DFT results

HSE06 gives the hydrogen–hydrogen complex (Hᵢ–Hᵢ) in monoclinic ordered Hf₀.₅Zr₀.₅O₂ (space group Pc, no. 7) (an ordered alloy, in its lowest form at each charge) (remark: not checked against measurements) a lowest principal value of the elastic dipole (positive if it expands the crystal) (charge 0) of 5.8 eV, a middle principal value of the elastic dipole (positive if it expands the crystal) (charge 0) of 6.4 eV and a highest principal value of the elastic dipole (positive if it expands the crystal) (charge 0) of 8.8 eV.
DD-r2SCAN predicts that the carbon–oxygen complex (C_N–O_N) in beta-silicon nitride (in its lowest form at each charge) (remark: the pair may not be bound; the supercell may bias an open shell's anisotropy; not checked against measurements) has a lowest principal value of the elastic dipole (positive if it expands the crystal) (charge +1, Fermi level at the valence band top) of 2.1 eV, a middle principal value of the elastic dipole (positive if it expands the crystal) (charge +1, Fermi level at the valence band top) of 5.3 eV and a highest principal value of the elastic dipole (positive if it expands the crystal) (charge +1, Fermi level at the valence band top) of 5.7 eV.